Calculated properties

## UIrGa in P-62m
r2SCAN meta-GGA results
electric field gradient asymmetry η at the gallium nucleus: 0.35

## HfAuZn2 in Cmcm
r2SCAN meta-GGA results
electric field gradient asymmetry η at the hafnium nucleus: 0.39
electric field gradient (EFG) Vzz at gold nuclei: 25.0 ×10²¹ V/m²
electric field gradient asymmetry η at the gold nucleus: 0.23